According to DD-r²SCAN, Tc on Zr's site in monoclinic ZrO2 (P21/c) (net spin 1 μB at charge -4 and 0 μB at charge -5) (remark: one charge is never the lowest (negative U); such barriers missed their lab check, and real ones can be far lower) has a classical activation energy for electron capture at charge -4, from the CC diagram of 0.00 eV and an E<sub>b</sub> (Marcus), electron capture, q = -4 of 0.00 eV.
At the HISS level, Hf on In's site next to W on In's site in InGaZnO4 (P2/m) (with its cations ordered, on the In site with 6 O neighbours at a mean 2.19 Å and the In site with 6 O neighbours at a mean 2.19 Å, net spin 1 μB at charge +3 and 2 μB at charge +2, in a metastable form at charge +2) (remark: the pair isn't bound at some charges; such barriers missed their lab check, and real ones can be far lower) shows a classical activation energy for electron capture at charge +3, from the CC diagram of 0.00 eV, an E<sub>b</sub> (Marcus), electron capture, q = +3 of 0.00 eV and an activation barrier for capture of a hole at charge +2, Marcus model of 0.75 eV.
According to HISS, H in an interstitial position paired with Ti on the Si site in beta-Si<sub>3</sub>N<sub>4</sub> (μ<sub>tot</sub>(q = -2) = 1 μB, μ<sub>tot</sub>(q = -3) = 0 μB, q = -2 in a metastable atomic configuration) (remark: a lower electronic state was found; the pair isn't bound at some charges; such barriers missed their lab check, and real ones can be far lower) has a classical activation energy for electron capture at charge -2, from the CC diagram of 0.14 eV and an E<sub>b</sub> (Marcus), electron capture, q = -2 of 0.14 eV.
At the r2SCAN level, a vacant O site in rhombohedral perovskite LaAlO<sub>3</sub> (μ<sub>tot</sub>(q = +2) = 0 μB, μ<sub>tot</sub>(q = +1) = 1 μB) (remark: from an extrapolated curve; such barriers missed their lab check, and real ones can be far lower) shows a classical activation energy for electron capture at charge +2, from the CC diagram of 0.05 eV.
At the HISS level, Ag on the Si site in zinc-blende Si<sub>0.5</sub>Ge<sub>0.5</sub> (alloy with ordered site occupancy, spin-only moment 2 μ_B at charge state +1, 1 μ_B at charge state 0) (remark: the spin is unsure; from an extrapolated curve; such barriers missed their lab check, and real ones can be far lower) shows a classical hole-capture energy barrier from the crossing of the configuration-coordinate curves, initial charge 0 of 0.12 eV.
According to DD-r²SCAN, N on C's site next to a vacancy of C in 4H-SiC (P63mc) (on the hexagonal site of C and the quasi-cubic site of C, net spin 1 μB at charge 0 and 0 μB at charge -1) (remark: such barriers missed their lab check, and real ones can be far lower) has a classical activation energy for electron capture at charge 0, from the CC diagram of 0.24 eV, an E<sub>b</sub> (Marcus), electron capture, q = 0 of 0.24 eV and an activation barrier for capture of a hole at charge -1, Marcus model of 1.44 eV.
According to HSE06, C on B's site in BN (F-43m) (net spin 1 μB at charge 0 and 0 μB at charge -1) (remark: one charge is never the lowest (negative U); from an extrapolated curve; such barriers missed their lab check, and real ones can be far lower) has a classical hole-capture energy barrier from the crossing of the configuration-coordinate curves, initial charge -1 of 1.11 eV.
According to r2SCAN, F in an interstitial position paired with a vacant In site in cubic In<sub>2</sub>O<sub>3</sub> (on In bonded to 6 O at 2.19 Å on average, magnetization 2 μB per cell at charge 0 and 1 μB per cell at charge -1) (remark: the same atoms are lower as another defect; one charge is never the lowest (negative U); the host also self-traps holes; from an extrapolated curve; such barriers missed their lab check, and real ones can be far lower) has a classical hole-capture energy barrier from the crossing of the configuration-coordinate curves, initial charge -1 of 0.10 eV and an activation barrier for capture of a hole at charge -1, Marcus model of 0.02 eV.
At the r2SCAN level, P on Si's site next to Sn on Si's site in alpha-quartz SiO2 (P3221) (net spin 1 μB at charge 0 and 0 μB at charge -1, in a metastable form at charge 0) (remark: one vibration describes it poorly; such barriers missed their lab check, and real ones can be far lower) shows a classical activation energy for electron capture at charge 0, from the CC diagram of 0.20 eV, an E<sub>b</sub> (Marcus), electron capture, q = 0 of 0.09 eV and an activation barrier for capture of a hole at charge -1, Marcus model of 0.98 eV.
At the DD-r²SCAN level, Sb on the Ga site in GaAs (μ<sub>tot</sub>(q = +2) = 0 μB, μ<sub>tot</sub>(q = +1) = 1 μB) (remark: from an extrapolated curve; such barriers missed their lab check, and real ones can be far lower) shows a classical activation energy for electron capture at charge +2, from the CC diagram of 0.34 eV.
At the HISS level, Ca on Ga's site next to P on N's site in wurtzite GaN (P63mc) (net spin 1 μB at charge +2 and 0 μB at charge +1, in a metastable form at charge +2) (remark: it has rearranged away from the named sites; one charge is never the lowest (negative U); from an extrapolated curve; such barriers missed their lab check, and real ones can be far lower) shows a classical activation energy for electron capture at charge +2, from the CC diagram of 2.19 eV.
According to r2SCAN, Tc on the In site in InP (μ<sub>tot</sub>(q = +1) = 1 μB, μ<sub>tot</sub>(q = 0) = 0 μB) (remark: such barriers missed their lab check, and real ones can be far lower) has a classical activation energy for electron capture at charge +1, from the CC diagram of 1.18 eV, an E<sub>b</sub> (Marcus), electron capture, q = +1 of 1.36 eV, a classical hole-capture energy barrier from the crossing of the configuration-coordinate curves, initial charge 0 of 0.10 eV and an activation barrier for capture of a hole at charge 0, Marcus model of 0.09 eV.
According to DD-r²SCAN, Sr on Ga's site in beta-Ga2O3 (C2/m) (on the Ga site with 6 O neighbours at a mean 2.00 Å, net spin 1 μB at charge 0 and 0 μB at charge -1) (remark: the same atoms are lower as another defect; such barriers missed their lab check, and real ones can be far lower) has a classical activation energy for electron capture at charge 0, from the CC diagram of 1.02 eV and an E<sub>b</sub> (Marcus), electron capture, q = 0 of 1.33 eV.
At the HSE06 level, Mg on Hf's site next to a vacancy of O in monoclinic HfO2 (P21/c) (on the O site with 3 Hf neighbours at a mean 2.08 Å, net spin 1 μB at charge +1 and 0 μB at charge 0) (remark: one charge is never the lowest (negative U); the host also self-traps holes; from an extrapolated curve; such barriers missed their lab check, and real ones can be far lower) shows a classical hole-capture energy barrier from the crossing of the configuration-coordinate curves, initial charge 0 of 0.05 eV and an activation barrier for capture of a hole at charge 0, Marcus model of 0.07 eV.
According to HISS, Al on the Hf site in ordered Hf<sub>0.5</sub>Zr<sub>0.5</sub>O<sub>2</sub> (Pc) (μ<sub>tot</sub>(q = 0) = 1 μB, μ<sub>tot</sub>(q = -1) = 0 μB) (remark: the same atoms are lower as another defect; the host also self-traps holes; such barriers missed their lab check, and real ones can be far lower) has a classical hole-capture energy barrier from the crossing of the configuration-coordinate curves, initial charge -1 of 0.00 eV and an activation barrier for capture of a hole at charge -1, Marcus model of 0.00 eV.
At the DD-r²SCAN level, Os on Ga's site in zinc-blende GaP (F-43m) (net spin 2 μB at charge -1 and 3 μB at charge -2) (remark: the spin is unsure; such barriers missed their lab check, and real ones can be far lower) shows a classical activation energy for electron capture at charge -1, from the CC diagram of 0.10 eV and an E<sub>b</sub> (Marcus), electron capture, q = -1 of 0.08 eV.
According to DD-r²SCAN, Mo in an interstitial position in sapphire (Al<sub>2</sub>O<sub>3</sub>) (μ<sub>tot</sub>(q = -1) = 1 μB, μ<sub>tot</sub>(q = -2) = 0 μB) (remark: one charge is never the lowest (negative U); such barriers missed their lab check, and real ones can be far lower) has a classical activation energy for electron capture at charge -1, from the CC diagram of 0.27 eV and an E<sub>b</sub> (Marcus), electron capture, q = -1 of 0.26 eV.
At the r2SCAN level, a vacant Zn site paired with N on the O site in ZnO (μ<sub>tot</sub>(q = -1) = 2 μB, μ<sub>tot</sub>(q = -2) = 1 μB) (remark: one charge is never the lowest (negative U); such barriers missed their lab check, and real ones can be far lower) shows a classical activation energy for electron capture at charge -1, from the CC diagram of 0.01 eV, an E<sub>b</sub> (Marcus), electron capture, q = -1 of 0.02 eV and an activation barrier for capture of a hole at charge -2, Marcus model of 0.10 eV.
According to DD-r²SCAN, a native Si interstitial paired with Ge on a lattice site in Si (μ<sub>tot</sub>(q = +1) = 1 μB, μ<sub>tot</sub>(q = 0) = 0 μB, q = +1 in a metastable atomic configuration) (remark: it has rearranged away from the named sites; one charge is never the lowest (negative U); one vibration describes it poorly; from an extrapolated curve; such barriers missed their lab check, and real ones can be far lower) has a classical activation energy for electron capture at charge +1, from the CC diagram of 0.46 eV and a classical hole-capture energy barrier from the crossing of the configuration-coordinate curves, initial charge 0 of 0.01 eV.
At the r2SCAN level, Ir on Al's site in wurtzite AlN (P63mc) (net spin 0 μB at charge +2 and 1 μB at charge +1) (remark: such barriers missed their lab check, and real ones can be far lower) shows a classical hole-capture energy barrier from the crossing of the configuration-coordinate curves, initial charge +1 of 0.08 eV and an activation barrier for capture of a hole at charge +1, Marcus model of 0.07 eV.
At the r2SCAN level, Sb on Y's site in cubic Y2O3 (Ia-3) (on the Y site with 6 O neighbours at a mean 2.28 Å, net spin 1 μB at charge -1 and 0 μB at charge -2) (remark: one charge is never the lowest (negative U); such barriers missed their lab check, and real ones can be far lower) shows a classical activation energy for electron capture at charge -1, from the CC diagram of 0.00 eV and an E<sub>b</sub> (Marcus), electron capture, q = -1 of 0.00 eV.
According to HSE06, a vacant Ti site in tetragonal SrTiO<sub>3</sub> (μ<sub>tot</sub>(q = -1) = 1 μB, μ<sub>tot</sub>(q = -2) = 0 μB, q = -1 in a metastable atomic configuration) (remark: one charge is never the lowest (negative U); depends on the cell's size; may include a distortion of the host itself; such barriers missed their lab check, and real ones can be far lower) has a classical activation energy for electron capture at charge -1, from the CC diagram of 0.18 eV.
At the HISS level, a vacant S site in zinc-blende ZnS (μ<sub>tot</sub>(q = +2) = 0 μB, μ<sub>tot</sub>(q = +1) = 1 μB) (remark: one charge is never the lowest (negative U); such barriers missed their lab check, and real ones can be far lower) shows a classical activation energy for electron capture at charge +2, from the CC diagram of 0.15 eV, an E<sub>b</sub> (Marcus), electron capture, q = +2 of 0.06 eV, a classical hole-capture energy barrier from the crossing of the configuration-coordinate curves, initial charge +1 of 0.39 eV and an activation barrier for capture of a hole at charge +1, Marcus model of 0.51 eV.
According to r2SCAN, Pd on a lattice site in Ge (μ<sub>tot</sub>(q = +1) = 1 μB, μ<sub>tot</sub>(q = 0) = 0 μB) (remark: the spin is unsure; one charge would lose its carrier to a band; such barriers missed their lab check, and real ones can be far lower) has a classical hole-capture energy barrier from the crossing of the configuration-coordinate curves, initial charge 0 of 0.02 eV.
According to HSE06, interstitial O in hexagonal La2O3 (P-3m1) (net spin 1 μB at charge -1 and 0 μB at charge -2) (remark: one charge is never the lowest (negative U); the carrier changes its orbital on the way; the host also self-traps holes; from an extrapolated curve; such barriers missed their lab check, and real ones can be far lower) has a classical hole-capture energy barrier from the crossing of the configuration-coordinate curves, initial charge -2 of 0.03 eV.
At the r2SCAN level, Pb on Zn's site in zinc-blende ZnSe (F-43m) (net spin 0 μB at charge +2 and 1 μB at charge +1) (remark: from an extrapolated curve; such barriers missed their lab check, and real ones can be far lower) shows a classical activation energy for electron capture at charge +2, from the CC diagram of 1.28 eV.
At the r2SCAN level, Mn on the B site in cubic BAs (μ<sub>tot</sub>(q = 0) = 4 μB, μ<sub>tot</sub>(q = -1) = 5 μB) (remark: from an extrapolated curve; such barriers missed their lab check, and real ones can be far lower) shows a classical hole-capture energy barrier from the crossing of the configuration-coordinate curves, initial charge -1 of 0.97 eV.
At the HISS level, Mn on the Mg site in MgO (μ<sub>tot</sub>(q = +1) = 4 μB, μ<sub>tot</sub>(q = 0) = 5 μB) (remark: such barriers missed their lab check, and real ones can be far lower) shows a classical activation energy for electron capture at charge +1, from the CC diagram of 0.97 eV, an E<sub>b</sub> (Marcus), electron capture, q = +1 of 1.15 eV and an activation barrier for capture of a hole at charge 0, Marcus model of 0.19 eV.